compound  symmetry  system  theory  result  observed
Li2MoO4  Fd-3m  -  r²SCAN  density 3.88 g/cm³; energy above competing phases 15 meV/atom; cohesive energy 5.19 eV/atom  Li2MoO4 (R-3): density 3.03 g/cm³ (single crystal)
hexagonal Ga2Ru3Sr  P6/mmm, hexagonal  -  r²SCAN  density 8.25 g/cm³; cohesive energy 4.57 eV/atom; states at Fermi level 0.588 per eV per atom  -
trigonal K4Li2S9Sc4  P3m1, trigonal  ISPIN = 1  r²SCAN  density 2.51 g/cm³; cohesive energy 4.49 eV/atom  -
triclinic Cd2Se3Tl  P1, triclinic  -  r2SCAN+rVV10  density 6.26 g/cm³; energy above competing phases 72 meV/atom; cohesive energy 2.72 eV/atom  -
Nb2CCl2  R-3m  -  r2SCAN+D3  density 5.35 g/cm³; energy above competing phases -13 meV/atom; states at Fermi level 0.34 per eV per atom  -
C14 ZrMn2  P63/mmc  -  BEEF-vdW  density 7.50 g/cm³; states at Fermi level 0.90 per eV per atom  -
orthorhombic BaCuO3Sr  Imm2, orthorhombic  -  r²SCAN  density 5.89 g/cm³; energy above competing phases 27 meV/atom  -
monoclinic N6TaTiU2  C2/m, monoclinic  -  r²SCAN  density 11.30 g/cm³; cohesive energy 6.75 eV/atom; states at Fermi level 0.36 per eV per atom  -
Ba4SnSbI  Imma  -  r2SCAN+rVV10  density 3.85 g/cm³; energy above competing phases 189 meV/atom; cohesive energy 3.48 eV/atom  -
hexagonal Ir3Ta2Zr3  P63/mcm, hexagonal  -  PBE  density 13.48 g/cm³; cohesive energy 7.82 eV/atom; states at Fermi level 0.89 per eV per atom  -
monoclinic F4FeMn  Pm, monoclinic  -  r2SCAN+U  density 4.25 g/cm³  -
monoclinic Bi9Cd7In2La2  Cm, monoclinic  ISPIN = 1  r²SCAN  density 7.82 g/cm³; cohesive energy 2.27 eV/atom; states at Fermi level 0.21 per eV per atom  -
triclinic AsKS5Si3  P1, triclinic  -  r²SCAN  density 2.54 g/cm³; cohesive energy 4.01 eV/atom  -
HgF2  Pnma  -  r²SCAN  density 9.83 g/cm³; energy above competing phases 82 meV/atom; cohesive energy 2.27 eV/atom  HgF2 (Fm-3m): cohesive energy 2.25 eV per atom (heats of formation)
tetragonal Cu2FeO4  I41/amd, tetragonal  -  r²SCAN  density 5.80 g/cm³; energy above competing phases 13 meV/atom; cohesive energy 4.43 eV/atom; states at Fermi level 0.43 per eV per atom  -
orthorhombic AgBr2FeO  Pca21, orthorhombic  -  r2SCAN+U+rVV10  density 5.00 g/cm³; energy above competing phases 84 meV/atom; states at Fermi level 0.29 per eV per atom  -